ZrHf$_2$S$_5$Se (space group Cm) by optB88-vdW -> energy of formation -1.80 eV/atom